{"formula": "bare Pt(111)", "case": "Si atom (bonded to 2 N and 2 C) of intact adsorbed SiMe2(NMe2)2, coverage 0.94 per nm²", "xc": "PBEsol ΔSCF on r2SCAN+rVV10 geometries", "remark": "its lab check passed, but had no case like this", "Si 2p3/2 core-level binding energy relative to E_F (calibrated against one experimental peak) [eV]": 101.49}
{"formula": "adsorbed atomic Cl on Si-terminated, (112)-oriented tetragonal WSi2 predosed with O to a coverage of 14.5 × 10¹⁴ atoms/cm²", "case": "1.24 nm² surface supercell", "xc": "optB88-vdW//rev-vdW-DF2", "remark": "the same calculation in rev-vdW-DF2 missed its lab check on clean surfaces; the surface itself rearranges; the layer rearranges into a higher form than its reference, and a lower one may exist; the layer has a lower arrangement that the search missed; may include a further rebuilding of the surface", "adsorption energy, with more negative values meaning stronger binding [eV]": -4.01, "weakening of adsorption relative to the clean surface (positive if weaker) [eV]": -0.21}
{"formula": "aqueous Ge(SiH3)(OH)F-SiH3 + HF reaction (Ge–Si cleavage, SiGe cluster model)", "case": "3 additional explicit water molecules, 1 M etchant, associative mechanism", "xc": "ωB97M-V/C-PCM//B3LYP-D4", "remark": "this method missed its lab check; ωB97M-V's barriers for Ge and SiGe are far above those from measured etch rates", "ΔG‡(25 °C, largest rise from reactants or any earlier minimum) [kJ mol⁻¹]": 173.9, "decadic logarithm of the Eyring–Polanyi rate per bond in s⁻¹ at 25 °C with etchant at 1 mol dm⁻³": -17.7}
{"formula": "a-La2O3/a-HfO2 interface with a nearby oxygen vacancy", "case": "distance to interface 1 = 5.4 Å, in a-HfO2, Hf coordination number 3", "xc": "HSE06 hybrid DFT", "remark": "one site in one model; the carrier is trapped on other atoms nearby; not converged with the cell's size; this method missed its lab check", "effective U for charge state 0 [eV]": 0.90}
{"formula": "perovskite-phase BaTiO3 with Sr occupying 1 of the Ba sites and Zr occupying 1 of the Ti sites in 8 formula units", "case": "one stress-free SQS supercell, R3m symmetry, a_pc ≤ b_pc ≤ c_pc", "xc": "DFT-LDA", "remark": "not checked against measurements", "a-axis length [Å]": 3.968, "cell parameter along the b axis [Å]": 3.968, "lattice constant c [Å]": 3.968, "cell volume per formula unit [Å³]": 62.47, "avg. ∠M–X–M (X = anion linking MX₆ octahedra) [degrees]": 173.9, "largest departure of a unit-cell angle from 90° [degrees]": 0.1}
{"formula": "the gas-phase abstraction WCl6 + GeH3 → WCl5 + GeH3Cl", "xc": "ωB97X-D3(BJ)", "reacting W-Cl bond length in reactant 1 [Å]": 2.27, "Mayer bond order in reactant 1 of the W–Cl bond involved in the reaction": 1.17, "Hirshfeld atomic charge on tungsten in reactant 1 [e]": 0.57}
{"formula": "La:Hf0.5Zr0.5O2, monoclinic P21/c, with La on 6.25% of cation sites, compensating V_O on 1.56% and uncompensated V_O on 1.56% of O sites", "case": "zero stress, one Hf15Zr15La2O62 special quasirandom structure (SQS)", "xc": "DFT (PBEsol)", "remark": "not checked against measurements", "relative energy with respect to the ferroelectric Pca2_1 phase [meV per formula unit]": -26.1}
{"formula": "reaction [CH3][N]1[SiH]2[N]([CH3])[C]12[CH3]* → [CH3][N]1[Si]2[N]([CH3])[C]12[CH3]* + H* on Ni/Si-terminated NiSi(010) (axes b < a < c)", "xc": "rev-vdW-DF2", "remark": "this method missed its lab check; it probably has a faster way to split", "TS energy vs. gas-phase reactant [eV]": -2.66}